Calculations on the aqueous cleavage of the Si-O bond of Si(OH)3-OB(OH)3⁻ (a cluster model of borosilicate glass) by H3PO4 (3 further explicit waters, etchant at 1 mol/L, associative path) with LC-ωPBE-D3(BJ)/SMD//B3LYP-D4 (remark: this method missed its lab check) yield a relative Gibbs energy of the post-reaction complex (25 °C, separated reactants as zero) of -5.8 kJ/mol.

Calculations on the aqueous cleavage of the Si-F bond of Si(OSiH3)(OH)2-F (a cluster model of fluorinated SiO2) by water (3 further explicit waters, in pure water, associative path) with DLPNO-CCSD(T)/CBS//B3LYP-D4 plus ωB97M-V/SMD solvation (remark: this method missed its lab check) yield a relative Gibbs energy of the post-reaction complex (25 °C, separated reactants as zero) of 37.3 kJ/mol.

Calculations on HF-mediated Si–O bond scission in the SiO₂ model cluster Si(OH)₂F-OSi(OH)₃ in water (3 further explicit waters, etchant at 1 mol/L, associative path) with DLPNO-CCSD(T)/CBS//B3LYP-D4 plus ωB97M-V/SMD solvation (remark: this method missed its lab check) yield a relative Gibbs energy of the post-reaction complex (25 °C, separated reactants as zero) of 15.9 kJ/mol.

With ωB97M-V/SMD//B3LYP-D4, we obtain for the aqueous cleavage of the Si-N bond of Si(OH)2-NH in the ring Si(OH)2NH(SiH2NH)3 (a cluster model of silicon nitride) by water (3 further explicit waters, in pure water, associative path) (remark: this method missed its lab check) a relative Gibbs energy of the post-reaction complex (25 °C, separated reactants as zero) of -9.5 kJ/mol.